BaCuAuP (barium copper gold phosphide) [#129] was studied in DFT-r2SCAN, where its formation energy per atom equals -0.69 eV per atom.

Y2Ir3Ga9 [Cmcm] was studied in DFT-r2SCAN, where its maximum ρλ over the transport axes equals 39.6 ×10⁻¹⁶ Ω m².

Within DFT-r2SCAN, K3CaF6 (potassium calcium fluoride) [#14] is found to have a formation energy per atom of -2.97 eV per atom.

intermetallic V2Pd8Ag [#12] was studied in DFT-r2SCAN, where its volume equals 14.9 Å^3/atom.

Within DFT-r2SCAN, Cu2Au2In [C2/m] is found to have a formation energy per atom of -0.07 eV per atom.

Within DFT-r2SCAN, ZrRh5As (zirconium rhodium arsenide) [#123] is found to have a formation energy per atom of -0.62 eV per atom.

Within r²SCAN+rVV10, C12H12AgN3O5 [#2] is found to have a shear modulus μ of 7.0 GPa, an elastic modulus (E) of 18.6 GPa, a Poisson's ratio (μ) of 0.33, a mass per unit volume of 2.11 g cm⁻³, a hydrostatic bulk modulus of 16.8 GPa and an elastic anisotropy (universal index) of 4.6.

Within r²SCAN + spin-orbit coupling, C8H8N2O2 [P-1] is found to have a VB spin splitting of 0.00 meV, a linear-in-k valence-band spin-splitting parameter of 0.00 eV Å, a spin splitting of the conduction band of 0.00 meV and a CB spin-splitting coefficient α of 0.00 eV Å.

Within DFT-r2SCAN, Pr2Ni12As7 (praseodymium nickel arsenide) [#174] is found to have a Pr 5d partial density of states at the Fermi level per eV per Pr atom of 0.45, a Ni 3d partial density of states at the Fermi level per eV per Ni atom of 0.53, an As 4s partial density of states at the Fermi level per eV per As atom of 0.022 and an As 4p partial density of states at the Fermi level per eV per As atom of 0.26.

K1 Mg1 O9 P3 [#146] was studied in r²SCAN shifted to the HSE06 gap, where its ordinary index n_o at 589 nm (E ⊥ c) equals 1.50 and its index of refraction for c-polarized light (589 nm) equals 1.49.

Within DFT-HSE06, Ca1 Co2 Cu4 O14 Sr4 Y1 [#12] is found to have a computed bandgap energy of 0.00 eV.

Within DFT-r2SCAN, cuspidine-type Sr4Si2O7F2 is found to have an electron effective mass for density of states calculations of 0.51 m0, an electron effective density of states (Nc) at 300 K of 9.2e+18 cm⁻³, an energy separation between the two lowest conduction bands of 0.96 eV, an effective mass (holes) of 23 m0, a hole density-of-states effective mass of 13 m0 and an effective density of states in the valence band at 300 K of 1.1e+21 cm⁻³.

Within DFT-r2SCAN, Rh2TiIn [Fm-3m] is found to have a L* of 73, a redness (a*) of 6, a CIELAB yellow-blue coordinate b* of -10 and a CIELAB chroma of 11.

Within r²SCAN+rVV10, Na2Hf2SnSe6 (sodium hafnium tin selenide) [#12] is found to have a formation energy per atom of -1.32 eV per atom.

Within DFT-r2SCAN, intermetallic MgRh6Zn5 [#71] is found to have a computed bandgap energy of 0.00 eV.

intermetallic FePd3Au [#15] was studied in DFT-r2SCAN, where its computed SOC-corrected band gap equals 0.00 eV.

Ca2CuAu3 [Fmmm] was studied in DFT-r2SCAN, where its electric field gradient V_zz at Cu equals 4.86 ×10²¹ V/m², its η of the EFG at Cu equals 0.01, its magnitude of the Cu quadrupole coupling constant equals 25.8 MHz and its frequency of the uppermost Cu NQR line equals 12.9 MHz.

CoTaTe3 (cobalt tantalum telluride) [#11] was studied in r²SCAN+rVV10, where its density of states at the Fermi level with spin-orbit coupling equals 0.35 per eV per atom.

K3YAc2O6 (potassium yttrium actinium oxide) [#12] was studied in DFT-HSE06, where its computed E_g^dir equals 4.76 eV, its computed SOC-corrected band gap equals 4.55 eV and its computed smallest direct gap including spin–orbit coupling (SOC) equals 4.62 eV.

Ca3Ge2Si2 [C2/m] was studied in DFT-r2SCAN, where its electric field gradient V_zz at Ge equals 10.7 ×10²¹ V/m², its η of the EFG at Ge equals 1, its magnitude of the Ge quadrupole coupling constant equals 50.8 MHz, its frequency of the uppermost Ge NQR line equals 7.74 MHz, its electric field gradient V_zz at Si equals 4.09 ×10²¹ V/m² and its η of the EFG at Si equals 0.72.

C15H15N3O5Zn [#2] was studied in r²SCAN+rVV10, where its C 2p orbital occupancy per atom equals 2.6, its VBM-referenced center of mass of the occupied C 2p partial DOS equals -5.01 eV, its O 2p orbital occupancy per atom equals 4.8 and its VBM-referenced center of mass of the occupied O 2p partial DOS equals -2.96 eV.

intermetallic YSc5Ga3 [#193] was studied in DFT-r2SCAN, where its volume equals 21.2 Å^3/atom.

Within DFT-r2SCAN, ScCoRh2C (scandium cobalt rhodium carbide) [#123] is found to have a formation energy per atom of -0.41 eV per atom.

Within DFT-r2SCAN, NaNiNpS3 (sodium nickel neptunium sulfide) [#63] is found to have an average Bader volume of Na of 10.0 Å³, an average Bader volume of Ni of 12.7 Å³, an average Bader volume of Np of 19.1 Å³ and an average Bader volume of S of 28.7 Å³.